Calculated properties

## gaseous GaCl2(hmds), name: (bis(trimethylsilyl)amido)dichlorogallium
ωB97X-D3(BJ) results
ZPE correction: 6.340 eV

## gaseous Co(acac)(C2H4)⁻, doublet, anion of: (acetylacetonato)(ethylene)cobalt
ωB97X-D3(BJ) results
ZPE correction: 4.447 eV

## gaseous MoO2H(iPr-amd)⁻, doublet, anion of: (N,N'-diisopropylacetamidinato)hydridodioxomolybdenum
ωB97X-D3(BJ) results
ZPE correction: 7.004 eV

## gaseous CoCp(chd)⁻, doublet, anion of: (1,3-cyclohexadiene)(cyclopentadienyl)cobalt
ωB97X-D3(BJ) results
ZPE correction: 5.577 eV

## gaseous CrO2(OEt)2⁻, doublet, anion of: diethoxodioxochromium
ωB97X-D3(BJ) results
ZPE correction: 4.013 eV

## gaseous MnCp(CO)(N2), name: carbonyl(cyclopentadienyl)(dinitrogen)manganese
ωB97X-D3(BJ) results
remark: a ground state's spin is unsure
ZPE correction: 2.763 eV

## gaseous TiCl4(thf)⁻, doublet, anion of: tetrachloro(tetrahydrofuran)titanium
ωB97X-D3(BJ) results
ZPE correction: 3.398 eV

## gaseous Zr(OMe)4(PH3), name: tetramethoxo(phosphine)zirconium
ωB97X-D3(BJ) results
ZPE correction: 5.240 eV

## gaseous Pt(MeCp)HMe2, name: hydridodimethyl(methylcyclopentadienyl)platinum
ωB97X-D3(BJ) results
ZPE correction: 5.328 eV